Calculated properties

| crystal | space group | system | functional | remark | result |
|---|---|---|---|---|---|
| Ga atom dissolved interstitially in amorphous Ga2O3 | - | for q = +1, averaged over cells with only the lowest-energy site of each counted | DFT-r2SCAN | a learned potential made the glass; charge or spin leaves the guest in some cells | Bader partial charge of gallium 1.49 e; net spin moment 0.0 μB |
| gas-phase dissociative ionization e⁻ + Hf(NHMe)(NMe2)3 → Hf(NHMe)(NMe2)2⁺ + NMe2 + 2 e⁻ | - | - | ωB97M-V//ωB97X-D3(BJ) | not checked against measurements | thermochemical threshold Eth(0 K) 9.42 eV |
| Mo(211) surface carrying 8.3 adsorbed bromine atoms per nm², with no termination before adsorption | - | reaction Br(g) → Br(surface), lateral cell area of 0.97 nm² | RPBE//r2SCAN+rVV10 | r2SCAN+rVV10 missed its lab check; r2SCAN+rVV10's magnetism here may be an artefact | average ΔE of reaction over the coverage range from zero to the present coverage -3.23 eV |
| Si2Cl6* dissociation to SiCl2SiCl3* + Cl* over I-precovered (5.1 nm⁻²), Si-terminated C54-TiSi2(111) | - | simulation cell of 1.36 nm² in the surface plane | harmonic transition-state theory on RPBE//rev-vdW-DF2 | the layer rearranges into a higher form than its reference, and a lower one may exist; only an estimate, as no saddle converged; may be too fast, as any rise to the separated fragments isn't counted; the reactant is unbound in this method, so this means little | log10(k1/s⁻¹), forward step, T = 200 °C -25.7; log10(k1/s⁻¹), forward step, T = 300 °C -19.1; log10(k1/s⁻¹), forward step, T = 400 °C -14.5 |
| Nb2N (niobium nitride) | P-31m | C at an interstitial site (C_i), preferred site, C from CH4 with H2 evolution | RPBE on rescaled r2SCAN geometries | not checked against measurements; the lowest interstitial has a host atom off its site, which may take a high barrier to reach; in the undisturbed crystal it would dissolve less, bind to vacancies more strongly and perhaps move faster | E_sol (no ZPE) 1.00 eV; solution energy including r2SCAN zero-point energy 0.47 eV |
| near-interface O dangling bond bonded to two Al for a-Al2O3 on 1L-MoS2 | - | 1.7 Å into the amorphous Al2O3 from interface 1, total charge 0, reaction: O-H + H′2 → O-H′ + HH′ | r2SCAN+rVV10 + transition-state theory with a kT/h prefactor | one path at one site in one model; an end point may not be fully relaxed; more than one step, with one saddle converged; not checked against measurements | common logarithm of the zero-point-corrected back-reaction rate in s⁻¹ at 125 °C -0.8; common logarithm of the zero-point-corrected back-reaction rate in s⁻¹ at 400 °C 5.1 |
| gas-phase protolysis TiCp(OH)Cl2 + H2O → TiCp(OH)2Cl + HCl | - | - | PBE0-D3(BJ)//ωB97X-D3(BJ) | the same calculation in ωB97M-V missed its lab check on transition metals' reaction enthalpies | ΔH_rxn at 298 K 35.8 kJ mol⁻¹ |
| In2O3(111) (bixbyite, clean surface) | - | I atom (bonded to 2 In of the surface) of reacted SiH2I2 (split into H2ISi (on O) and I (on In)), adsorption density 0.56 nm⁻² | PBEsol ΔSCF on r2SCAN+rVV10 geometries | its lab check passed, but had no case like this; other products may be lower | I 3d5/2 core-level binding energy (CLBE, from the surface's pre-adsorption vacuum level, aligned to one measured peak) 624.62 eV |